Formula & Space group & Method & Density [g cm⁻³] & Energy above the convex hull of competing phases [meV per atom] & Cohesive energy [eV per atom] \\
\hline
orthorhombic VSe2 & Pnnm & r2SCAN+rVV10 & 5.75 & 39 & 4.26 \\
tetragonal MgTiVO4 & P4122 & r2SCAN & 4.13 & -9 & 6.19 \\